Q: What does HSE06 give for Zr2Rh (space group I4/mcm) (r2SCAN structure) (remark: the lattice has imaginary phonons at 295 K in one or more functionals)?
A: The resistivity–mean free path product for transport along a, constant-λ approximation is 10.6 ×10⁻¹⁶ Ω m², the (ρ₀λ)_c, constant mean free path is 13.3 ×10⁻¹⁶ Ω m² and the ρλ product (constant mean free path, from the direction-averaged conductivity) is 11.3 ×10⁻¹⁶ Ω m².

Task: estimate the r2SCAN ΔSCF on r2SCAN+rVV10 geometries result for a surface Ti atom (bonded to 5 N and H; 0.1 Å below the adsorbate-free surface's top heavy atom) beside intact adsorbed Ta(NMe2)5 on clean TiN(100) (surface coverage 0.86 nm⁻²) (remark: its lab check passed, but had no case like this).
Answer: binding energy offset of the titanium 2p3/2 photoemission peak from the substrate's own peak 0.01 eV, initial-state contribution to the Ti 2p3/2 core-level shift relative to the substrate peak 0.05 eV and final-state term of ΔE_B(Ti 2p3/2) relative to the substrate peak -0.04 eV

Q: What does RPBE//rev-vdW-DF2 give for the step in which adsorbed AlH₃Cl and adsorbed Rh(CO)₂ react to give adsorbed RhH(CO)₂ and adsorbed AlH₂Cl on Al/Rh-terminated RhAl(110) (remark: this method puts whole depositions too far uphill)?
A: The reaction energy E_rxn, non-interacting separate adsorbates is -0.28 eV.

Q: What does r2SCAN+rVV10 give for the band of the Si-H stretch of SiH bonded to three C (the higher in wavenumber of 2 such; 2 modes per cell) at the reacting site after the step SiH4(g) → SiH3* + H* (at two bonded surface atoms (bare Si and bare C)) on otherwise H-saturated 4H-SiC(112̄0) surface (in-plane cell area of 1.1 nm²) (remark: the product may have lower forms)?
A: The intensity-weighted mean harmonic frequency is 2226 cm⁻¹, the ν_anh (Morse estimate) is 2150 cm⁻¹ and the harmonic wavenumber after deuteration (H → D) is 1599 cm⁻¹.

Q: What does r2SCAN-D4//ωB97X-D3(BJ) give for the gas-phase dissociative electron attachment e⁻ + tBu-amd → CH3C(N)NC(CH3)3 + tBu⁻ (parent molecule: the neutral radical of the N,N'-di-tert-butylacetamidinato ligand) (remark: not checked against measurements)?
A: The minimum energy thermochemically required for the reaction at 0 K is 2.70 eV.

Q: What does HSE06 on r2SCAN+rVV10 geometries give for ZB Al₀.₈₃Sc₀.₁₇N containing 8.33% lanthanum (cation basis) (fully relaxed, single Al₃₆Sc₈La₄N₄₈ SQS) (remark: not checked against measurements)?
A: The relative energy with respect to the wurtzite phase is 73.2 meV per formula unit.

Task: estimate the rev-vdW-DF2 result for the reaction Ru(dmpd)2* → Ru(CH3C(CH)CHC(CH2)CH3)(dmpd)* + H* on Ru(10-15) (dmpd: 2,4-dimethylpentadienyl) (remark: this method puts whole depositions too far uphill).
Answer: reaction energy E_rxn, non-interacting separate adsorbates -1.51 eV

Task: estimate the r2SCAN+rVV10//rev-vdW-DF2 result for solid Rh(cod)(C5H6B) (C5H6B has SMILES B1C=CC=C[CH-]1) (crystalline molecular solid, P21/c, 4 formula units per primitive unit cell, crystallographic disorder removed in the model) (remark: the same calculation in rev-vdW-DF2 missed its lab check on differences between like compounds; the crystal's bond lengths may be wrong, to judge by measurements).
Answer: static sublimation energy without vibrational contributions 105.3 kJ/mol and molar enthalpy of sublimation at T = 298 K, taken as the electronic sublimation energy minus 2RT 100.4 kJ/mol

Task: estimate the r2SCAN result for the (213̄2) twin in hcp Re.
Answer: radius of the largest sphere that contains no nucleus 2.02 Å

Q: What does ωB97M-V with measured sublimation enthalpies give for the reaction Ir(EtCp)(cod)(g) + 15/2 N2H4(g) → Ir(s) + 15 HCN(g) + 18 H2(g) (cod: 1,5-cyclooctadiene) (remark: this method missed its lab check)?
A: The ΔH_rxn(298 K) is 13.65 eV.

Task: estimate the PBEsol on HSE06 geometries result for Ge on Si's site next to Zn on Si's site in diamond cubic Si (space group Fd-3m) (charge -1, spin 1/2, about Cs symmetry) (remark: sensitive to the k-mesh).
Answer: integrated spin density summed over all Ge sites 0.21 electrons, integrated spin density summed over all Si sites 0.70 electrons and integrated spin density summed over all Zn sites 0.09 electrons

Task: estimate the HSE06 on r2SCAN geometries result for an O atom (neighbours Zn at 1.95 Å (which has 4 O), Ga at 2.03 Å (5 O), In at 2.15 Å (3 O), In at 2.15 Å (6 O); 3.32 Å from the defect) at an O vacancy (charge +1; the missing O was bonded to 1 In, 1 Ga and 2 Zn; nearest metals In at 1.7 Å, Ga at 2.0 Å, Zn at 2.3 Å, Zn at 2.6 Å and Ga at 3.5 Å) in a-InGaZnO₄ (cooling rate 3 K/ps) (remark: not checked against measurements; a learned potential made the glass; this form is never the stable one in HSE06).
Answer: ¹⁷O Fermi contact term -21.3 MHz, principal ¹⁷O HFCC (smallest in magnitude) -12.3 MHz, principal ¹⁷O hyperfine coupling constant of intermediate magnitude -12.3 MHz and principal ¹⁷O hyperfine coupling constant of largest magnitude -39.3 MHz

Q: What does r2SCAN+rVV10 give for SiMe3(NEt2) adsorbed on bare Mo(110) (undissociated, 0.89 molecules/nm²)?
A: The sum of the net atomic Bader charges over the adsorbate is -0.14 e and the change in work function on adsorption (ΔΦ) is -1.45 eV.

Q: What does r2SCAN give for hydrogen trapped by the silicon vacancy in cubic trimolybdenum silicide (Mo₃Si) (space group Pm3̄n) (H coordinated by 3 Mo)?
A: The nearest H–Mo separation is 1.97 Å and the off-center displacement of H from the vacancy at the nearest ideal Si site is 1.13 Å.

Task: estimate the HSE06 on r2SCAN geometries result for a Ga atom (bonded to 6 O at 1.89 to 2.14 Å) in Ga₂O₃ (amorphous) (pristine structure from quench run 4) (remark: such values missed their lab check; a learned potential made the glass).
Answer: ⁷¹Ga NMR quadrupolar coupling parameter C_Q -17.6 MHz

Q: What does HISS give for substitutional As on the O site in quartz (silicon dioxide) (space group P3₂21) (spin-polarized, total moment 1 μB at charge state +2 and 0 μB at charge state +1, not the lowest-energy structure but a metastable one at charge state +2) (remark: the spin is unsure; a lower state was found; such values missed their lab check)?
A: The vertical transition energy for radiative electron capture, initial charge state +2 is 5.54 eV, the vertical electron photoionization energy of the defect in charge state +1 is 8.92 eV, the photon energy of vertical emission on hole capture at charge +1, if radiative is 0.05 eV and the vertical photoionisation energy for hole release from charge state +2 is 3.44 eV.